PBEsol gives CdSbAlS₄ [I4̄, No. 82] a lattice constant a of 5.476 Å, a lattice constant c of 11.47 Å, a density of 3.760 g/cm³, a mean distance to the nearest neighbour of 2.362 Å, a shortest distance from S to its first shell of neighbours of 2.269 Å and a longest distance from S to its first shell of neighbours of 2.651 Å.

SevenNet-0 (machine-learned potential) gives HfTaNb₂N₄ (hafnium tantalum niobium nitride) [P4/mmm, No. 123] an elastic constant C44 of 33.60 GPa, a Poisson's ratio (Hill average) of 0.381, a longitudinal speed of sound in a polycrystal of 5.759 km/s, a transverse speed of sound in a polycrystal of 2.524 km/s and an elastic Debye temperature of 376.3 K.

PBEsol predicts that beta-magnesium arsenide [P3̄m1, No. 164] (ε_biax = +2% in the (101̄0) plane, all other strains zero) has a hole mass (harmonic mean over directions) of 0.145 m_e, an energy relative to the unstrained cell of 6.304 meV/atom and a mean in-plane stress, positive in tension of 2.326 GPa.

PBEsol gives LaLuY₂O₆ (lanthanum lutetium yttrium oxide) [Pm, No. 6] a volume of 13.8 Å³ per atom.

r2SCAN predicts that MoWO₆ (molybdenum tungsten oxide) [Amm2, No. 38] ((001)-plane biaxial strain: -1.6%) (remark: doubtful) has a hole mass (harmonic mean over directions) of 1.509 m_e.

mBJ gives lithium strontium orthosilicate (Li₂SrSiO₄) [P3₁21, No. 152] a mean electron effective mass of 0.70 electron masses.

PBEsol gives CdHgSe₂ (cadmium mercury selenide) [P4̄m2, No. 115] ((001)-plane biaxial strain: -1%) an energy relative to the unstrained cell of 0.769 meV/atom and a mean in-plane stress, positive in tension of -0.413 GPa.

r2SCAN gives Ga₂InAs₂Sb [P3m1, No. 156] (uniaxial [11̄00] strain of +2.4%) a volume of 27.1 Å³ per atom.

SevenNet-l3i5 (machine-learned potential) gives CdZn3O4 [C2/m] a bulk modulus of 140 GPa.

r2SCAN predicts that TiPbO₂Te [Pmm2, No. 25] has a density of states within about 0.2 eV of the Fermi level of 0.089 states/eV per atom.

PBEsol predicts that CrTi₃MoN₅ (chromium titanium molybdenum nitride) [I4mm, No. 107] (remark: not the ground state) has a volume of 9.3 Å³ per atom.

PBEsol predicts that the Pt-Ag-In compound Pt₂AgIn [P4/mmm, No. 123] has a resistivity times mean free path, ρλ (mean over directions) of 18.97 10⁻¹⁶ Ω m², a resistivity times mean free path, ρλ (in the basal plane) of 22.25 10⁻¹⁶ Ω m², a resistivity times mean free path, ρλ (along c) of 14.64 10⁻¹⁶ Ω m², a Poisson's ratio (Hill average) of 0.346, a longitudinal speed of sound in a polycrystal of 4.170 km/s and a transverse speed of sound in a polycrystal of 2.023 km/s.